polar orthorhombic (Pca21) Hf0.5Zr0.5O2 with Al on 6.25% of the cation sites and compensating vacancies on 1.56% of the O sites (fully relaxed, single Hf15Zr15Al2O63 SQS) was studied in r2SCAN+rVV10 (remark: not checked against measurements), where its mean optical permittivity equals 4.79.

A surface N atom (bonded to 2 Si, and to In of the adsorbate; 0.3 Å below the adsorbate-free surface's top heavy atom; one of 3 alike) beside reacted InMe3 (split into In (on N) and 3 × CH3 (on Si)) on clean β-Si3N4(0001) slab (surface concentration Γ = 0.67 nm⁻²) was studied in HSE06 ΔSCF on r2SCAN+rVV10 geometries (remark: its lab check passed, but had no case like this; the surface is metastable, as it has a lower form; other products may be lower), where its core-level N 1s binding energy (from the vacuum level of the adsorbate-free surface, calibrated to one measured line) equals 402.25 eV and its core-level N 1s binding-energy shift (relative to the substrate's own line) equals -0.41 eV.

Within HSE06 on r2SCAN geometries, an O atom (bonded to 3 Ga; 2.45 Å from the defect) at an O vacancy holding one H (charge -1; as H on metal; the missing O was bonded to 3 Ga; nearest metals Ga at 1.7 Å, Ga at 1.9 Å, Ga at 2.3 Å, Ga at 3.4 Å and Ga at 3.6 Å) in am-Ga2O3 (remark: such values missed their lab check; a learned potential made the glass; metals trap two of the electrons, and in HSE06 such forms are almost never as stable as charge +1) is found to have a quadrupole coupling C_Q of ¹⁷O of 6.16 MHz.

An ordered monolayer of the thiol C7H8S (R-SH → RS* + ½ H2, R = benzyl) on bare Ru(0001) (4.54 molecules per nm², 2 per cell) was studied in rev-vdW-DF2 (remark: this kind of calculation missed its lab check), where its monolayer thickness (from the uncoated surface's top atom to the molecules', not counting H) equals 6.7 Å.

Within binary-encounter-Bethe (BEB) theory on Hartree-Fock orbitals with an ωB97M-V threshold, gaseous CF2=CH (name: 2,2-difluorovinyl radical) is found to have a peak total electron-impact ionization cross section of 5.32 Å².

Within B2GP-PLYP-D3(BJ)//ωB97X-D3(BJ), gaseous SiEtF3 (name: ethyltrifluorosilane) (remark: the ion is at best metastable; a dipole-bound anion wouldn't show in this basis) is found to have an adiabatic electron affinity of -0.99 eV.

Within PBEsol on r2SCAN+rVV10 geometries, an unsupported 6-cation-layer HfO2 (110) slab cleaved from the tetragonal P42/nmc phase (indexed with a = 3.6 Å, b = 3.6 Å, c = 5.2 Å, slab cell relaxed in plane at fixed symmetry, per-area values normalized to the as-cut area, no adsorbates) (remark: not checked against measurements) is found to have an energy of the crystal that it was cut from relative to the bulk monoclinic (P21/c) phase of 134.8 meV per cation.

RuO4 adsorbed on amorphous SiO2 bearing 4.1 fluorine atoms per square nanometer (surface cell area 1.45 nm²) was studied in transition-state theory on ωB97M-V//r2SCAN+rVV10 (remark: not checked against measurements; one patch of a glass that a learned potential made; the slab has a lower form), where its Arrhenius activation energy of molecular desorption (250 °C) equals 0.39 eV, its log10 of the rate constant of molecular desorption in s⁻¹ (150 °C) equals 10.5, its log10 of the rate constant of molecular desorption in s⁻¹ (250 °C) equals 11.4, its log10 of the rate constant of molecular desorption in s⁻¹ (350 °C) equals 12.0 and its log10 of the rate constant of molecular desorption in s⁻¹ (450 °C) equals 12.4.

Within B3LYP-D4/C-PCM, aqueous Sc-N scission with F⁻ as the etching species (Sc(OH)2(H2O)-NHSc(OH)2(H2O) cluster for ScN) (3 additional explicit H₂O, etchant at 1 mol L⁻¹, path starting with binding of the new group at the metal center) (remark: this method missed its lab check; the metal has fewer neighbors than in many solids, so may react far more easily than its film; the metal may hold too few waters; ωB97M-V's barriers on metals are below measured ones; forms with a further bridge, which can be much lower, were left out) is found to have a Gibbs energy rise at 25 °C (between the two points that set ωB97M-V's barrier) of 44.9 kJ/mol.

the electron-induced dipolar dissociation of gaseous ZrCl(NH2)2 into Cl⁻ and Zr(NH2)2⁺ was studied in CCSD(T)//ωB97X-D3(BJ) (remark: not checked against measurements), where its thermochemical threshold energy at 0 K equals 7.99 eV.

the aqueous reaction HF + Si(OH)(AsH2)(SiH3)2 → SiF(OH)(AsH2)(SiH3) + SiH4 (undissociated molecules at 1 mol/L in pure water, no explicit solvent) was studied in LC-ωPBE-D3(BJ)/SMD//B3LYP-D4 (remark: checked against only a few measurements; the continuum hydrates HF too weakly), where its Gibbs energy of reaction at 25 °C equals -123.8 kJ/mol.

Within r2SCAN-D4//ωB97X-D3(BJ), the gas-phase ion-pair formation e⁻ + GeMe3(NC4H8) → GeMe2(NC4H8)⁺ + CH3⁻ + e⁻ (ligand: pyrrolidino) (remark: not checked against measurements) is found to have a thermochemical threshold energy at 0 K of 8.76 eV.

interstitial carbon near the 4H-SiC(1-100)/SiO2 interface (0.9 Å into the 4H-SiC from interface 1, bonded to 3 C at charge +2, bonded to 3 C + 1 Si at charge -4) was studied in TASK (remark: one site in one model; a metastable level in HSE06; includes a wider rearrangement of the stack; the defect moves or rebonds away from this site; the same calculation in HSE06 missed its lab check), where its transition level above valence band of 4H-SiC (0/-1) equals 2.68 eV.

A Ga atom (bonded to 4 O; 2.87 Å from the defect) at an O vacancy holding one H (charge +1; as H on metal; the missing O was bonded to 1 In, 2 Ga and 1 Zn; nearest metals Zn at 1.9 Å, In at 2.0 Å, Ga at 2.4 Å, Ga at 2.9 Å and Ga at 3.2 Å) in a-InGaZnO (In:Ga:Zn = 1:2:1) was studied in HSE06 on r2SCAN geometries (remark: such values missed their lab check; a learned potential made the glass; includes a lasting rearrangement of the glass), where its quadrupole coupling C_Q of ⁷¹Ga equals 18.6 MHz.

An In atom (neighbours O at 2.14, 2.19, 2.21, 2.25 and 2.34 Å; nearest metal Ga at 3.04 Å; 2.11 Å from the defect) at an O vacancy (charge +1; the missing O was bonded to 1 In and 2 Ga; nearest metals Ga at 1.7 Å, In at 2.1 Å, Ga at 2.4 Å, Ga at 2.7 Å and Ga at 3.5 Å) in amorphous In-Ga oxide (In:Ga = 3:1) was studied in HSE06 on r2SCAN geometries (remark: a learned potential made the glass; this form is never the stable one in HSE06), where its net s spin on the atom (in its PAW sphere) equals 0.049 electrons, its net p spin on the atom (in its PAW sphere) equals 0.039 electrons and its net d spin on the atom (in its PAW sphere) equals 0.010 electrons.

Within RPBE//r2SCAN+rVV10, the etch step (*Si)(*SiH)2SiH + HBr(g) → (*Si)(*SiH)SiHBr + *SiH2 (HBr breaking the Si-Si chain bond) on Si(110), with one H on each top Si atom (1.25 nm² cell) (remark: not checked against measurements) is found to have an adsorption energy before reaction (negative if bound) of 0.05 eV and a reaction energy (from the separated reactants to the product) of 0.70 eV.